Calculated properties

We ran DFT (r2SCAN) on a neutral calcium vacancy in Ca$_2$Pt$_4$Al$_3$Si (P$\bar{4}$m2, No. 115) (30-atom cell) and found that its density of electronic states g(E) within roughly 0.4 eV on either side of the Fermi level is 0.440 states/eV per atom. When scandium incorporated on the tungsten sublattice in tungsten diarsenide (WAs$_2$) (C2/m, No. 12) (1 in 12) is calculated with DFT (r2SCAN), the density of electronic states g(E) within roughly 0.4 eV on either side of the Fermi level is 0.370 states/eV per atom. We ran MS-B86bl on germanium incorporated on the palladium sublattice (site 1 of 2) in alpha-NbPd$_3$ (3.7% Ge) and found that its density of electronic states g(E) within roughly 0.4 eV on either side of the Fermi level is 0.477 states/eV per atom. When Sc$_2$LiAl$_2$ (P4/mbm, No. 127) is calculated with GAM (remark: doubtful: it relaxed to a cell whose proportions differ from the given one's by over 8%), the density of electronic states g(E) within roughly 0.4 eV on either side of the Fermi level is 0.782 states/eV per atom. We ran WC on Nb$_4$GaC$_3$ (P6$_3$/mmc, No. 194) and found that its density of electronic states g(E) within roughly 0.4 eV on either side of the Fermi level is 0.303 states/eV per atom. We ran HSEsol on zirconium incorporated on the niobium sublattice in YNbN$_2$ (P6$_3$/mmc, No. 194) (1 in 8) and found that its density of electronic states g(E) within roughly 0.4 eV on either side of the Fermi level is 0.103 states/eV per atom. We ran DFT (LDA) on sulfur incorporated on the boron sublattice in YIr$_4$B$_4$ (P4$_2$/n, No. 86) (1 in 16) and found that its density of electronic states g(E) within roughly 0.4 eV on either side of the Fermi level is 0.327 states/eV per atom. We ran r2SCAN+SOC on TaSn$_3$S$_4$Se$_4$ (P2/m, No. 10) and found that its density of electronic states g(E) within roughly 0.4 eV on either side of the Fermi level is 0.163 states/eV per atom. We ran hybrid DFT (HSE06) on yttrium incorporated on the lanthanum sublattice (12-fold site) in MgLaSn$_2$ (I$\bar{4}$2m, No. 121) (1 in 8) and found that its density of electronic states g(E) within roughly 0.4 eV on either side of the Fermi level is 0.220 states/eV per atom. When boron incorporated on the nitrogen sublattice (site 2 of 2) in Ta$_5$CN$_4$ (P$\bar{6}$m2, No. 187) (1 in 16) is calculated with hybrid DFT (HSE06), the density of electronic states g(E) within roughly 0.4 eV on either side of the Fermi level is 0.328 states/eV per atom. When Ba$_2$Pt$_6$GeAs (R$\bar{3}$m, No. 166) is calculated with r2SCAN+rVV10, the density of electronic states g(E) within roughly 0.4 eV on either side of the Fermi level is 0.366 states/eV per atom. When a neutral Cr vacancy in WCr2PtN (P4/mmm) (40-atom cell) is calculated with DFT (PBEsol), the density of electronic states g(E) within roughly 0.4 eV on either side of the Fermi level is 0.873 states/eV per atom, the spin polarisation near the Fermi level is 0.46 % and the maximum local spin moment is 1.197 Bohr magnetons.